Calculated properties

Q: What does r2SCAN give for Sr3Pd4H12 in Im-3m?
A: The density is 5.56 g/cm³, the energy above competing phases is 7 meV/atom, the cohesive energy is 3.08 eV/atom and the states at Fermi level is 0.17 per eV per atom.

Task: estimate the evGW0 result for Mg3Nb4O12F2 in C2/c.
Answer: calculated band gap 5.96 eV

Task: estimate the r²SCAN+rVV10 result for Mg5Sn2Se3I8 in P-3m1.
Answer: formation energy -1.06 eV/atom

Task: estimate the HSE06 result for AgAl<sub>3</sub>As<sub>2</sub>Te<sub>2</sub> in P-4m2.
Answer: calculated band gap 1.53 eV